When Mo(CH3)Cl4* + H* → MoCl4* + CH4* on Mo(111) is calculated with harmonic transition-state theory on rev-vdW-DF2 (remark: this method missed its lab check on barriers; the path may rise further; a lower minimum lies just before the saddle; only an estimate, as no saddle converged; further bonds break past the saddle), the log10 of the forward rate constant in s⁻¹ at 200 °C, per site at unit coverages is 10.5, the log10 of the forward rate constant in s⁻¹ at 300 °C, per site at unit coverages is 11.6 and the log10 of the forward rate constant in s⁻¹ at 400 °C, per site at unit coverages is 11.9.
When the reaction Rh(C2H4)2(acac)* → Rh(CH3C(O)CHC(CH2)O)(C2H4)2* + H* on Rh(211) precovered with 1.7 acac per nm² (1.78 nm² cell, acac: acetylacetonate) is calculated with harmonic transition-state theory on r2SCAN+rVV10//rev-vdW-DF2 (remark: the same calculation in rev-vdW-DF2 missed its lab check on clean surfaces' barriers; the slab's lower magnetic state isn't used; may be too fast, as any rise to the separated fragments isn't counted), the log₁₀ of the forward rate constant k_f (s⁻¹) at 200 °C is 7.0, the log₁₀ of the forward rate constant k_f (s⁻¹) at 300 °C is 8.1 and the log₁₀ of the forward rate constant k_f (s⁻¹) at 400 °C is 8.9.
When the reaction HiPr-amd* → iPr-amd* + H* on Ni/Si-terminated NiSi(010) (axes b < a < c) (HiPr-amd: N,N'-diisopropylacetamidine, iPr-amd: N,N'-diisopropylacetamidinate) is calculated with harmonic transition-state theory on RPBE//rev-vdW-DF2 (remark: may include a sideways shift of the top layer, which this method favours), the log₁₀ of the forward rate constant k_f (s⁻¹) at 200 °C is 1.4, the log₁₀ of the forward rate constant k_f (s⁻¹) at 300 °C is 3.4, the log₁₀ of the forward rate constant k_f (s⁻¹) at 400 °C is 4.9, the lg(k_rev/s⁻¹) at 300 °C, site-normalised, unit coverages is -2.2 and the log10 of the reactive uptake coefficient per gas-surface collision at T = 300 °C is -14.7.
We ran harmonic transition-state theory on rev-vdW-DF2 on the reaction AlH(N(CH3)2)2* → Al(N(CH3)2)2* + H* on Al-terminated Ni2Al3(10-11) (remark: this method missed its lab check on barriers) and found that its log₁₀ of the forward rate constant k_f (s⁻¹) at 200 °C is 2.7, its log₁₀ of the forward rate constant k_f (s⁻¹) at 300 °C is 4.6, its log₁₀ of the forward rate constant k_f (s⁻¹) at 400 °C is 5.9, its lg(k_rev/s⁻¹) at 300 °C, site-normalised, unit coverages is 7.3 and its log10 of the reactive uptake coefficient per gas-surface collision at T = 300 °C is 0.0.
We ran harmonic transition-state theory on RPBE//rev-vdW-DF2 on the reaction Ir(MeCp)(chd)* → Ir(MeCp)* + chd* on Ir(211) precovered with 5.5 H per nm² (1.82 nm² cell, chd: 1,3-cyclohexadiene) (remark: an adsorbate's ring lies on the surface, and has nearly left its metal; may be too fast, as any rise to the separated fragments isn't counted) and found that its log₁₀ of the forward rate constant k_f (s⁻¹) at 200 °C is 8.5, its log₁₀ of the forward rate constant k_f (s⁻¹) at 300 °C is 9.2 and its log₁₀ of the forward rate constant k_f (s⁻¹) at 400 °C is 9.8.
When the elementary step Si(CH3)3(N(C(CH3)(NCH3))(CH3))* → Si(CH3)2(N(C(CH3)(NCH3))(CH3))* + CH3* on a Co(0001) slab is calculated with harmonic transition-state theory on rev-vdW-DF2 (remark: this method missed its lab check on barriers), the log₁₀ of the forward rate constant k_f (s⁻¹) at 200 °C is 3.9, the log₁₀ of the forward rate constant k_f (s⁻¹) at 300 °C is 5.3, the log₁₀ of the forward rate constant k_f (s⁻¹) at 400 °C is 6.2, the lg(k_rev/s⁻¹) at 300 °C, site-normalised, unit coverages is -2.2 and the log10 of the reactive uptake coefficient per gas-surface collision at T = 300 °C is -4.0.
When the reaction Al(N(CH3)2)(acac)* → Al(acac)* + N(CH3)2* on Al/Cu-terminated θ-CuAl2(101) (acac: acetylacetonate) is calculated with harmonic transition-state theory on optB88-vdW//rev-vdW-DF2 (remark: the same calculation in rev-vdW-DF2 missed its lab check on barriers), the log₁₀ of the forward rate constant k_f (s⁻¹) at 200 °C is 4.2, the log₁₀ of the forward rate constant k_f (s⁻¹) at 300 °C is 6.1, the log₁₀ of the forward rate constant k_f (s⁻¹) at 400 °C is 7.4 and the lg(k_rev/s⁻¹) at 300 °C, site-normalised, unit coverages is 11.5.
When the reaction Ru(dmbd)(CO)2* → Ru(dmbd)(CO)* + CO* on Al/Ru-terminated RuAl(110) (dmbd: 2,3-dimethylbutadiene) is calculated with harmonic transition-state theory on optB88-vdW//rev-vdW-DF2 (remark: the same calculation in rev-vdW-DF2 missed its lab check on barriers), the log₁₀ of the forward rate constant k_f (s⁻¹) at 200 °C is 10.8, the log₁₀ of the forward rate constant k_f (s⁻¹) at 300 °C is 11.3, the log₁₀ of the forward rate constant k_f (s⁻¹) at 400 °C is 11.6 and the lg(k_rev/s⁻¹) at 300 °C, site-normalised, unit coverages is 6.7.
When the reaction RuHF4* + H* → RuF4* + H2* on Ru(0001) is calculated with harmonic transition-state theory on RPBE//rev-vdW-DF2 (remark: the saddle has no imaginary mode on a rigid slab), the log10 of the forward rate constant in s⁻¹ at 200 °C, per site at unit coverages is 3.5, the log10 of the forward rate constant in s⁻¹ at 300 °C, per site at unit coverages is 5.4, the log10 of the forward rate constant in s⁻¹ at 400 °C, per site at unit coverages is 6.7 and the lg(k_rev/s⁻¹) at 300 °C, site-normalised, unit coverages is 8.2.
When the surface reaction CoH(PF3)_ads → CoH_ads + PF3_ads at the Co/Si-terminated (110) surface of CoSi2 is calculated with harmonic transition-state theory on r2SCAN+rVV10//rev-vdW-DF2 (remark: the same calculation in rev-vdW-DF2 missed its lab check on barriers), the log₁₀ of the forward rate constant k_f (s⁻¹) at 200 °C is 8.1, the log₁₀ of the forward rate constant k_f (s⁻¹) at 300 °C is 8.9, the log₁₀ of the forward rate constant k_f (s⁻¹) at 400 °C is 9.5 and the lg(k_rev/s⁻¹) at 300 °C, site-normalised, unit coverages is 2.7.
When the reaction Ti(N(CH3)2)2Cl2* + Si* → Ti(N(CH3)2)2Cl* + SiCl* on Si-terminated C49-TiSi2(021) (axes a < c < b) is calculated with harmonic transition-state theory on RPBE//rev-vdW-DF2, the log10 of the forward rate constant in s⁻¹ at 200 °C, per site at unit coverages is 6.1, the log10 of the forward rate constant in s⁻¹ at 300 °C, per site at unit coverages is 7.2, the log10 of the forward rate constant in s⁻¹ at 400 °C, per site at unit coverages is 7.9 and the lg(k_rev/s⁻¹) at 300 °C, site-normalised, unit coverages is 3.8.
We ran harmonic transition-state theory on r2SCAN+rVV10//rev-vdW-DF2 on Al–N(CH3)2 bond cleavage in Al(N(CH3)2)F* to AlF* + N(CH3)2* on the Al-terminated (110) surface of D023-ZrAl3 (remark: the same calculation in rev-vdW-DF2 missed its lab check on barriers) and found that its log₁₀ of the forward rate constant k_f (s⁻¹) at 200 °C is 3.5, its log₁₀ of the forward rate constant k_f (s⁻¹) at 300 °C is 5.3, its log₁₀ of the forward rate constant k_f (s⁻¹) at 400 °C is 6.5 and its lg(k_rev/s⁻¹) at 300 °C, site-normalised, unit coverages is 5.8.
When cleavage of hydrogen from surface-bound CHNH, with CNH and H both staying adsorbed, on NiAl(100) terminated by aluminum is calculated with harmonic transition-state theory on RPBE//rev-vdW-DF2, the log₁₀ of the forward rate constant k_f (s⁻¹) at 200 °C is -5.5, the log₁₀ of the forward rate constant k_f (s⁻¹) at 300 °C is -2.2, the log₁₀ of the forward rate constant k_f (s⁻¹) at 400 °C is 0.1 and the lg(k_rev/s⁻¹) at 300 °C, site-normalised, unit coverages is 2.3.
When SiH4* → SiH3* + H* on F-precovered, Si-terminated tetragonal WSi2(112) (16.9 F/nm²) (simulation cell of 1.24 nm² in the surface plane) is calculated with harmonic transition-state theory on r2SCAN+rVV10//rev-vdW-DF2 (remark: the same calculation in rev-vdW-DF2 missed its lab check on clean surfaces' barriers; the surface itself rearranges; the layer has a lower arrangement that the search missed; the layer rearranges into a higher form than its reference, and a lower one may exist; may include a further rebuilding of the surface), the log₁₀ of the forward rate constant k_f (s⁻¹) at 200 °C is -7.6, the log₁₀ of the forward rate constant k_f (s⁻¹) at 300 °C is -4.4 and the log₁₀ of the forward rate constant k_f (s⁻¹) at 400 °C is -2.2.
When the reaction AlCpCl2* → AlCl2* + (Cp)* on Al/Cu-terminated η2-CuAl(001) (axes b < c < a) is calculated with harmonic transition-state theory on r2SCAN+rVV10//rev-vdW-DF2 (remark: the same calculation in rev-vdW-DF2 missed its lab check on barriers), the log₁₀ of the forward rate constant k_f (s⁻¹) at 200 °C is 4.2, the log₁₀ of the forward rate constant k_f (s⁻¹) at 300 °C is 5.7, the log₁₀ of the forward rate constant k_f (s⁻¹) at 400 °C is 6.8, the lg(k_rev/s⁻¹) at 300 °C, site-normalised, unit coverages is 7.0 and the log10 of the reactive uptake coefficient per gas-surface collision at T = 300 °C is 0.0.
When the reaction Si2Cl6* → 2 SiCl3* on Si-terminated IrSi(011) (axes b < a < c) precovered with 7.6 Si per nm² (1.57 nm² cell) is calculated with harmonic transition-state theory on RPBE//rev-vdW-DF2 (remark: only an estimate, as no saddle converged; may be too fast, as any rise to the separated fragments isn't counted; the reactant is unbound in this method, so this means little), the log₁₀ of the forward rate constant k_f (s⁻¹) at 200 °C is -1.2, the log₁₀ of the forward rate constant k_f (s⁻¹) at 300 °C is 1.3 and the log₁₀ of the forward rate constant k_f (s⁻¹) at 400 °C is 3.0.
We ran harmonic transition-state theory on optB88-vdW//rev-vdW-DF2 on MoO2Cl2* → MoO2Cl* + Cl* on H-precovered, Si-terminated tetragonal MoSi2(112) (7.3 H/nm²) (simulation cell of 1.24 nm² in the surface plane) (remark: the same calculation in rev-vdW-DF2 missed its lab check on clean surfaces' barriers; the surface itself rearranges; the layer rearranges into a higher form than its reference, and a lower one may exist; an adsorbed state may be short-lived; it may split as it lands; may be too fast, as any rise to the separated fragments isn't counted) and found that its log₁₀ of the forward rate constant k_f (s⁻¹) at 200 °C is 10.6, its log₁₀ of the forward rate constant k_f (s⁻¹) at 300 °C is 11.0 and its log₁₀ of the forward rate constant k_f (s⁻¹) at 400 °C is 11.2.
When the reaction Hf(HN(CH3)2)(N(CH3)2)3(NH)* → Hf(N(CH3)2)3(NH)* + HN(CH3)2* on Hf/N-terminated HfN(100) is calculated with harmonic transition-state theory on rev-vdW-DF2 (remark: this method missed its lab check on barriers; no saddle was found on the path), the log₁₀ of the forward rate constant k_f (s⁻¹) at 200 °C is 7.2, the log₁₀ of the forward rate constant k_f (s⁻¹) at 300 °C is 8.4, the log₁₀ of the forward rate constant k_f (s⁻¹) at 400 °C is 9.2 and the lg(k_rev/s⁻¹) at 300 °C, site-normalised, unit coverages is 2.0.
We ran harmonic transition-state theory on r2SCAN+rVV10//rev-vdW-DF2 on the reaction SiH3N(CH3)2* → SiH2N(CH3)2* + H* on Ru/Si-terminated CsCl-type RuSi(110) precovered with 14.4 Si per nm² (0.97 nm² cell) (remark: the same calculation in rev-vdW-DF2 missed its lab check on clean surfaces' barriers; the surface itself rearranges; may be too fast, as any rise to the separated fragments isn't counted) and found that its log₁₀ of the forward rate constant k_f (s⁻¹) at 200 °C is 4.3, its log₁₀ of the forward rate constant k_f (s⁻¹) at 300 °C is 5.8, its log₁₀ of the forward rate constant k_f (s⁻¹) at 400 °C is 6.9 and its log10 of the reactive uptake coefficient per gas-surface collision at T = 300 °C is -5.9.
When the reaction NH* + O* → OH* + N* on Sc/Si-terminated ScSi(010) (axes c < a < b) is calculated with harmonic transition-state theory on rev-vdW-DF2 (remark: this method missed its lab check on barriers; a lower minimum lies just before the saddle), the log10 of the forward rate constant in s⁻¹ at 200 °C, per site at unit coverages is 12.1, the log10 of the forward rate constant in s⁻¹ at 300 °C, per site at unit coverages is 12.2 and the log10 of the forward rate constant in s⁻¹ at 400 °C, per site at unit coverages is 12.3.
When cleavage of hydrogen from surface-bound SiHBr, with SiBr and H both staying adsorbed, on Mo5Si3(110) terminated by silicon is calculated with harmonic transition-state theory on optB88-vdW//rev-vdW-DF2 (remark: the same calculation in rev-vdW-DF2 missed its lab check on barriers), the log₁₀ of the forward rate constant k_f (s⁻¹) at 200 °C is 6.3, the log₁₀ of the forward rate constant k_f (s⁻¹) at 300 °C is 7.4, the log₁₀ of the forward rate constant k_f (s⁻¹) at 400 °C is 8.2 and the lg(k_rev/s⁻¹) at 300 °C, site-normalised, unit coverages is 5.8.